| Formula | System | Functional | Remark | Minimum energy thermochemically required for the reaction at 0 K [eV] |
|---|---|---|---|---|
| gas-phase electron–SiH<sub>3</sub>O collision process yielding the SiH<sub>3</sub>⁺ fragment ion, a neutral O atom and 2 free electrons | parent molecule: siloxy radical | PBE0-D3(BJ)//ωB97X-D3(BJ) | not checked against measurements | 12.70 |
| dissociative electron ionisation of an isolated WO<sub>2</sub>Br molecule giving neutral WO<sub>2</sub>, Br⁺ and 2 outgoing electrons | - | PBE0-D3(BJ)//ωB97X-D3(BJ) | not checked against measurements | 16.02 |
| H⁻ production by DEA to gas-phase SiH<sub>3</sub>Cl with SiH<sub>2</sub>Cl as the neutral fragment | - | PBE0-D3(BJ)//ωB97X-D3(BJ) | not checked against measurements | 3.10 |
| gas-phase DEA reaction CH<sub>2</sub>Br + e⁻ → CHBr⁻ + H | - | B2GP-PLYP-D3(BJ)//ωB97X-D3(BJ) | not checked against measurements | 2.92 |
| gas-phase dissociative ionization e⁻ + Ta(NtBu)F → TaF + NtBu⁺ (rearranged) + 2 e⁻ | - | B2GP-PLYP-D3(BJ)//ωB97X-D3(BJ) | not checked against measurements; spin-contaminated | 12.24 |
| gas-phase NH<sub>2</sub>⁺ formation via e⁻ + GeCl(NH<sub>2</sub>)<sub>2</sub> → GeCl(NH<sub>2</sub>) + NH<sub>2</sub>⁺ + 2e⁻ | - | ωB97M-V//ωB97X-D3(BJ) | not checked against measurements | 12.48 |
| gas-phase dissociative ionization e⁻ + ScMe3 → ScMe2 + CH3⁺ + 2 e⁻ | - | r²SCAN-D4//ωB97X-D3(BJ) | not checked against measurements | 12.83 |
| gas-phase dissociative electron attachment e⁻ + PhSH → C6H5S⁻ (SMILES [S]c1ccccc1) + H | parent molecule: benzenethiol | ωB97M-V//ωB97X-D3(BJ) | not checked against measurements | 1.09 |